With PET-MAD-S 1.6 (machine-learned potential), we obtain for Cd₈S₆TeSe (Pm, No. 6) a transverse speed of sound in a polycrystal of 1.753 km/s and an elastic Debye temperature of 196.5 K.
Calculations on Ga4SiGeTe2 (I-4) with DFT-r2SCAN yield a transverse speed of sound in a polycrystal of 2.613 km/s and an elastic Debye temperature of 290.7 K.
Calculations on NiCo₃Ti₂Si₃Ge (P1, No. 1) with PET-OMat-S (machine-learned potential) yield a transverse speed of sound in a polycrystal of 3.239 km/s and an elastic Debye temperature of 457.8 K.
Calculations on Cd2HgSSeTe (C2) with Stillinger-Weber (force field) yield a transverse speed of sound in a polycrystal of 1.926 km/s and an elastic Debye temperature of 209.3 K.
Calculations on Zn₂Au₂PtPd₃ (I4mm, No. 107) with PET-OMat-S (machine-learned potential) yield a transverse speed of sound in a polycrystal of 1.703 km/s and an elastic Debye temperature of 229.2 K.
Calculations on PtPd₃CoFe₅ (Pmm2, No. 25) with EAM (force field) yield a transverse speed of sound in a polycrystal of 2.161 km/s and an elastic Debye temperature of 309.1 K.
With MACE-MPA-0 (machine-learned potential), we obtain for FeCoPt2Ni3 (P2/m) a transverse speed of sound in a polycrystal of 2.620 km/s and an elastic Debye temperature of 372.6 K.
With EAM (force field), we obtain for Pt₅CoW₂ (Amm2, No. 38) a transverse speed of sound in a polycrystal of 1.452 km/s and an elastic Debye temperature of 197.4 K.
Calculations on CoRh₂ (P3̄m1, No. 164) with DFT-PBEsol yield a transverse speed of sound in a polycrystal of 3.590 km/s and an elastic Debye temperature of 510.2 K.
With MEAM (force field), we obtain for Co₂FeCr (C2/m, No. 12) a transverse speed of sound in a polycrystal of 2.761 km/s and an elastic Debye temperature of 411.6 K.
Calculations on Ni₂Zr₃HfGe₂Si₂ (Cm, No. 8) with SevenNet-l3i5 (machine-learned potential) yield a transverse speed of sound in a polycrystal of 2.910 km/s and an elastic Debye temperature of 380.9 K.
Calculations on ZnCd5Se3Te2S (Pm) with PET-MAD-S 1.6 (machine-learned potential) yield a transverse speed of sound in a polycrystal of 1.722 km/s and an elastic Debye temperature of 187.0 K.
Calculations on Mo₃V (Immm, No. 71) with DFT-PBEsol yield a transverse speed of sound in a polycrystal of 3.451 km/s and an elastic Debye temperature of 469.1 K.
With PET-OMat-S (machine-learned potential), we obtain for ThTlAuSeS2 (Cmcm) a transverse speed of sound in a polycrystal of 1.091 km/s and an elastic Debye temperature of 119.5 K.
With DFT-HSE06, we obtain for Zr₂TiHfO₂ (Pm, No. 6) a transverse speed of sound in a polycrystal of 3.706 km/s and an elastic Debye temperature of 498.8 K.
Calculations on CsK3Sc2In2O8 (C2/m) with SevenNet-l3i5 (machine-learned potential) yield a transverse speed of sound in a polycrystal of 3.025 km/s and an elastic Debye temperature of 403.9 K.
Calculations on Ni₂Cu₃Co₃ (P2/m, No. 10) with SevenNet-l3i5 (machine-learned potential) yield a transverse speed of sound in a polycrystal of 2.840 km/s and an elastic Debye temperature of 424.6 K.
With PET-MAD-S 1.6 (machine-learned potential), we obtain for Ca2Ag2AlGa5 (Amm2) a transverse speed of sound in a polycrystal of 2.104 km/s and an elastic Debye temperature of 257.3 K.
With DFT-PBEsol, we obtain for Fe₃B₂ (P4/mbm, No. 127) a transverse speed of sound in a polycrystal of 4.316 km/s and an elastic Debye temperature of 704.6 K.
With MACE-MPA-0 (machine-learned potential), we obtain for Ni₂Ru₂MoTaSi₆ (Cm, No. 8) a transverse speed of sound in a polycrystal of 2.370 km/s and an elastic Debye temperature of 321.8 K.
With PET-OMat-S (machine-learned potential), we obtain for Ga₅InPAs₅ (Cm, No. 8) a transverse speed of sound in a polycrystal of 2.686 km/s and an elastic Debye temperature of 306.6 K.
Calculations on CuPt₅PdCo₄Fe (Pm, No. 6) with EAM (force field) yield a transverse speed of sound in a polycrystal of 2.005 km/s and an elastic Debye temperature of 287.0 K.
With MACE-MPA-0 (machine-learned potential), we obtain for Zr₂Hf₂MgN₅ (Cm, No. 8) a transverse speed of sound in a polycrystal of 3.847 km/s and an elastic Debye temperature of 561.3 K.
Calculations on In₃Sc₅C₄S₄ (Cm, No. 8) with PET-OMat-S (machine-learned potential) yield a transverse speed of sound in a polycrystal of 3.763 km/s and an elastic Debye temperature of 493.4 K.
With MACE-MPA-0 (machine-learned potential), we obtain for YCaSrO₃ (C2/m, No. 12) a transverse speed of sound in a polycrystal of 3.566 km/s and an elastic Debye temperature of 469.3 K.
With MACE-MPA-0 (machine-learned potential), we obtain for IrRuRh4Ni2Al8 (Imm2) a transverse speed of sound in a polycrystal of 3.425 km/s and an elastic Debye temperature of 481.0 K.
Calculations on IrLa₃O₇ (Cmcm, No. 63) with DFT-PBEsol yield a transverse speed of sound in a polycrystal of 2.785 km/s and an elastic Debye temperature of 382.5 K.
With PET-OMat-S+D3(BJ) (machine-learned potential), we obtain for HgCd₂ZnMg₂Te₆ (Cm, No. 8) a transverse speed of sound in a polycrystal of 1.532 km/s and an elastic Debye temperature of 159.8 K.
Calculations on Pd5Pt7Al4 (Amm2) with PET-OMat-S (machine-learned potential) yield a transverse speed of sound in a polycrystal of 2.134 km/s and an elastic Debye temperature of 289.5 K.
With DFT-PBEsol, we obtain for PbSrCu₂Lu₂Se₆ (Amm2, No. 38) a transverse speed of sound in a polycrystal of 1.462 km/s and an elastic Debye temperature of 173.3 K.
With SevenNet-0 (machine-learned potential), we obtain for HgMnCu₄Ge₂Te₈ (Amm2, No. 38) a transverse speed of sound in a polycrystal of 1.375 km/s and an elastic Debye temperature of 150.9 K.
With PET-MAD-S 1.6+D3(BJ) (machine-learned potential), we obtain for GaAlNa₂P₂H₂ (Cm, No. 8) a transverse speed of sound in a polycrystal of 3.516 km/s and an elastic Debye temperature of 451.5 K.